DFT (r2SCAN) gives Ti3V2Mn3 in R3m, #160 (remark: the magnetic order is undecided) a site magnetic moment (max.) of 2.67 μB, a saturation magnetization of 0.00 T and a spin polarization ratio at the Fermi energy (absolute value) of 0.00 %.